DFT-r2SCAN predicts that a (0001)-oriented surface of Y₇Rh₃ (P6₃mc) (outermost layer half a plane of Y, subsurface 3 Y) has an E_vac − E_F of 2.95 eV.
DFT-r2SCAN predicts that the (111) surface of FeTe2 (Pa-3) (ending in 3 Te over Te) has an E_vac − E_F of 5.24 eV.
DFT-r2SCAN predicts that the (11-20) surface of HfCoGa (P-62m) (ending in 2 Ga over 3 Co) has an E_vac − E_F of 4.31 eV.
DFT-r2SCAN predicts that a (100)-oriented surface of Ti₂MnGa (P4/mmm) (outermost layer 2 Ti, subsurface MnGa) has an E_vac − E_F of 4.07 eV.
DFT-r2SCAN gives a (110)-oriented surface of CuAl2-type Zr₂Rh (outermost layer half a plane of Zr, subsurface Zr) an E_vac − E_F of 3.42 eV.
DFT-r2SCAN gives a (100)-oriented surface of Sc₂MgGa₂ (P4/mbm) (outermost layer Mg, subsurface Ga) an E_vac − E_F of 3.83 eV.
DFT-r2SCAN gives the (110) surface of B20 RuGe (P213) (ending in Ge over RuGe) an E_vac − E_F of 5.04 eV.
DFT-r2SCAN gives a (101)-oriented surface of SrRuIrAs₂ (I-4m2) (outermost layer As, subsurface Ru) an E_vac − E_F of 4.33 eV.
DFT-r2SCAN gives the (10-10) surface of C40 TaSi2 (P6422) (ending in half a plane of Si over Ta) an E_vac − E_F of 4.34 eV. Experiment gives TaSi2 (P6222) a work function of 4.71 eV (298 K).
DFT-r2SCAN gives a (111)-oriented surface of SrCaZnIn (F-43m) (outermost layer Zn, subsurface Sr) an E_vac − E_F of 2.94 eV.
DFT-r2SCAN predicts that a (110)-oriented surface of HfGe (Fm-3m) (outermost layer HfGe, subsurface HfGe) has an E_vac − E_F of 4.42 eV.
DFT-r2SCAN predicts that the (010) surface of Mn5Fe3 (Cmmm) (ending in 4 Mn over MnFe3) has an E_vac − E_F of 4.62 eV.
DFT-r2SCAN predicts that a (010)-oriented surface of Y₂RhSi₂ (C2/m) (outermost layer Y₂RhSi₂, subsurface Y₂RhSi₂) has an E_vac − E_F of 3.73 eV.
DFT-r2SCAN gives a (10-10)-oriented surface of Hf₆FeGa₂ (P-62m) (outermost layer Hf, subsurface Ga) an E_vac − E_F of 3.91 eV.
DFT-r2SCAN predicts that the (110) surface of CeNi4Si (Cmmm) (ending in Ni over NiSi) has an E_vac − E_F of 4.70 eV.
DFT-r2SCAN gives a (111)-oriented surface of GaSi₆₄ (P-43m) (outermost layer Ga, subsurface 16 Si) an E_vac − E_F of 4.63 eV.